First-principles data

PBEsol ΔSCF on r²SCAN+rVV10 geometries run on dried amorphous SiO2, with strained, exposed Si and 1.4 free OH per nm², C atom (in C4F6; bonded to 2 F and C, and to O of the surface) of reacted hexafluorobutadiene (inserted into a surface Si-O bond), coverage 0.69 per nm² (remark: its lab check passed, but had no case like this; one small patch, and a learned potential made the glass; the surface is metastable, as it has a lower form; other products may be lower) finished: core-level C 1s binding energy (from the vacuum level of the adsorbate-free surface, calibrated to one measured line) = 297.08 eV